Simulation summary

* WMoN2 in Pmm2: r2SCAN+SOC density of states N(E) averaged over approximately E_F ± 0.2 eV 0.512 states/eV per atom
* Cu3Sn, (0001)-oriented film, approximately 8 Å thick: r2SCAN meta-GGA density of states N(E) averaged over approximately E_F ± 0.2 eV 0.269 states/eV per atom
* FeSe in P4/nmm, no. 129, nanosheet, 1 ML: DFT-LDA (remark: doubtful) density of states N(E) averaged over approximately E_F ± 0.2 eV 0.731 states/eV per atom
* SrZnAlSi2 in P3m1: r2SCAN meta-GGA density of states N(E) averaged over approximately E_F ± 0.2 eV 0.355 states/eV per atom
* HfZrN2 in P-6m2, no. 187: DFT-LDA density of states N(E) averaged over approximately E_F ± 0.2 eV 0.254 states/eV per atom
* IrCo, (001)-oriented film, parent-cubic {311} orientation, with a thickness of about 9 Å: DFT (PBEsol) (remark: doubtful) density of states N(E) averaged over approximately E_F ± 0.2 eV 1.712 states/eV per atom
* AgAl3 in P-6m2, no. 187, (11-20)-oriented surface, 4.3 Å thick layer: r2SCAN meta-GGA (remark: doubtful) density of states N(E) averaged over approximately E_F ± 0.2 eV 0.320 states/eV per atom
* Si3C2Ge in I-4m2, no. 119: r2SCAN meta-GGA density of states N(E) averaged over approximately E_F ± 0.2 eV 0.190 states/eV per atom
* TaWSe4 in Cm, no. 8, nanosheet, number of layers: 2: PBE+D3(BJ) density of states N(E) averaged over approximately E_F ± 0.2 eV 0.559 states/eV per atom
* L12 Ni3Fe: DFT (PBE) density of states N(E) averaged over approximately E_F ± 0.2 eV 0.772 states/eV per atom, ⟨v_F⟩ 2.851 10⁵ m/s, spin polarization near the Fermi level -60.17 %, maximum site-projected spin moment 2.895 μ_B [experimental value: ordered moment = 2.97 μB (Cu3Au type (L1_2), for Fe, 298 K, neutron diffraction and magnetization)]
* B27 TiSi, (100)-oriented surface, 12.9 Å thick layer: DFT (PBEsol) density of states N(E) averaged over approximately E_F ± 0.2 eV 0.537 states/eV per atom
* Ni2GeSi in P21/m, (010) surface, 6.7 Å film: DFT-LDA density of states N(E) averaged over approximately E_F ± 0.2 eV 0.425 states/eV per atom
* CoCuSi4 in R-3m, no. 166, (11-20)-oriented surface, 3.9 Å thick layer: DFT (PBE) density of states N(E) averaged over approximately E_F ± 0.2 eV 0.386 states/eV per atom
* TaSiC2 in R3m, no. 160: DFT (PBE) density of states N(E) averaged over approximately E_F ± 0.2 eV 0.370 states/eV per atom, ⟨v_F⟩ 3.809 10⁵ m/s
* ThCu2Si2 in I4/mmm, no. 139, (100)-oriented surface, 4.1 Å thick layer: r2SCAN meta-GGA (remark: doubtful) density of states N(E) averaged over approximately E_F ± 0.2 eV 0.530 states/eV per atom
* Mg3Sc in Pm-3m, no. 221, (111)-oriented surface, 5.2 Å thick layer: DFT (PBEsol) density of states N(E) averaged over approximately E_F ± 0.2 eV 1.329 states/eV per atom
* TiCrAlC in P-3m1, no. 164, (10-10)-oriented surface, 10.3 Å thick layer: DFT (PBEsol) (remark: doubtful) density of states N(E) averaged over approximately E_F ± 0.2 eV 0.899 states/eV per atom
* B2 RuAl, (110)-oriented surface, 12.6 Å thick layer: revPBE density of states N(E) averaged over approximately E_F ± 0.2 eV 0.935 states/eV per atom
* PtNi2Cu2Al5 in P3m1, no. 156, (11-20)-oriented surface, 4.0 Å thick layer: DFT (PBE) density of states N(E) averaged over approximately E_F ± 0.2 eV 0.612 states/eV per atom
* NiCu3 in R-3m, no. 166: DFT (PBE) density of states N(E) averaged over approximately E_F ± 0.2 eV 0.496 states/eV per atom, ⟨v_F⟩ 5.610 10⁵ m/s
* hcp Fe in P63/mmc, (0001) surface, 5.7 Å film: DFT (PBEsol) (remark: doubtful) density of states N(E) averaged over approximately E_F ± 0.2 eV 1.204 states/eV per atom
* Sn4Ge3 in C2/m, no. 12, (001)-oriented surface, 12.1 Å thick layer: LDA (VWN) density of states N(E) averaged over approximately E_F ± 0.2 eV 0.430 states/eV per atom
* L12-ordered Fe3Pt: DFT (PBE) density of states N(E) averaged over approximately E_F ± 0.2 eV 1.121 states/eV per atom, ⟨v_F⟩ 3.091 10⁵ m/s, spin polarization near the Fermi level -60.82 %, maximum site-projected spin moment 2.719 μ_B [experimental value: ordered moment = 2.7 μB (ordered fcc, for Fe)]
* TaCo2Al in P4/mmm, no. 123: DFT (PBEsol) density of states N(E) averaged over approximately E_F ± 0.2 eV 0.716 states/eV per atom, ⟨v_F⟩ 3.754 10⁵ m/s
* MgMnMo2N4 in P-3m1, no. 164, (11-20)-oriented surface, 7.1 Å thick layer: DFT (PBEsol) density of states N(E) averaged over approximately E_F ± 0.2 eV 0.480 states/eV per atom, spin polarization near the Fermi level -23.40 %
* C54 TiGe2 in Fddd, (001) surface, 8.8 Å film: DFT-LDA density of states N(E) averaged over approximately E_F ± 0.2 eV 0.948 states/eV per atom
* Ta2Nb2CN3 in P3m1, (11-20) surface, 4.5 Å film: DFT (PBE) density of states N(E) averaged over approximately E_F ± 0.2 eV 0.844 states/eV per atom
* VSe2 in P-3m1, no. 164, nanosheet, 1 ML: vdW-DF-cx (remark: not the ground state) density of states N(E) averaged over approximately E_F ± 0.2 eV 0.522 states/eV per atom, spin polarization near the Fermi level -13.40 %, maximum site-projected spin moment 0.664 μ_B
* CoNiGeSi in P21, no. 4, (100)-oriented surface, 4.5 Å thick layer: DFT (PBEsol) density of states N(E) averaged over approximately E_F ± 0.2 eV 0.616 states/eV per atom
* γ-TiCu in P4/nmm, (100) surface, 9.4 Å film: RPBE density of states N(E) averaged over approximately E_F ± 0.2 eV 0.915 states/eV per atom
* L10 MnGa in P4/mmm, no. 123, (110)-oriented surface, 7.7 Å thick layer: AM05 density of states N(E) averaged over approximately E_F ± 0.2 eV 0.923 states/eV per atom, spin polarization near the Fermi level -11.95 %, maximum site-projected spin moment 3.143 μ_B
* B2 HfRu, (110)-oriented surface, 13.6 Å thick layer: r2SCAN meta-GGA density of states N(E) averaged over approximately E_F ± 0.2 eV 0.496 states/eV per atom